Calculated properties

r2SCAN run on amorphous Ga-Zn oxide (Ga:Zn = 1:5), Ga atom (with a share of the trapped electrons; neighbours O at 1.89, 1.90 and 2.06 Å; nearest metal Zn at 2.42 Å; 3.33 Å from the defect) at interstitial H (charge -1; as a hydroxyl; nearest metals Ga at 2.4 Å, Zn at 2.4 Å, Zn at 2.8 Å, Zn at 3.0 Å and Zn at 3.1 Å) (remark: such values missed their lab check; a learned potential made the glass; metals trap two of the electrons, and in HSE06 such forms are almost never as stable as charge +1; includes a lasting rearrangement of the glass) finished: quadrupole coupling C_Q of ⁷¹Ga = 23.9 MHz, field-gradient asymmetry η = 0.72
HSE06 on r2SCAN geometries run on amorphous In-Ga-Zn oxide (In:Ga:Zn = 1:2:1), Ga atom (bonded to 4 O; 3.89 Å from the defect) at interstitial H (charge -1; as H on metal; nearest metals Ga at 1.6 Å, Zn at 2.1 Å, In at 2.8 Å, Zn at 3.0 Å and Zn at 3.2 Å) (remark: such values missed their lab check; a learned potential made the glass; usually not the lowest form at this charge) finished: quadrupole coupling C_Q of ⁷¹Ga = -20.4 MHz
r2SCAN run on amorphous In-Ga oxide (In:Ga = 1:2), Ga atom (bonded to 4 O; 2.78 Å from the defect) at interstitial H (charge -1; as a hydroxyl; nearest metals Ga at 2.5 Å, In at 2.6 Å, Ga at 2.8 Å, In at 2.9 Å and Ga at 2.9 Å) (remark: such values missed their lab check; a learned potential made the glass; metals trap two of the electrons, and in HSE06 such forms are almost never as stable as charge +1; includes a lasting rearrangement of the glass; the sign means little, as η is near 1) finished: quadrupole coupling C_Q of ⁷¹Ga = -11.1 MHz, field-gradient asymmetry η = 0.92
LAK on r2SCAN geometries run on amorphous Ga2O3, Ga atom (neighbours O at 1.84, 1.88 and 1.98 Å; H at 1.61 and 1.78 Å; nearest metal Ga at 3.06 Å; 1.58 Å from the defect) at an O vacancy holding two H (charge 0; as two H on metals; the missing O was bonded to 3 Ga; nearest metals Ga at 1.6 Å, Ga at 2.0 Å, Ga at 2.1 Å, Ga at 3.0 Å and Ga at 3.6 Å) (remark: such values missed their lab check; a learned potential made the glass) finished: quadrupole coupling C_Q of ⁷¹Ga = -14.5 MHz, field-gradient asymmetry η = 0.70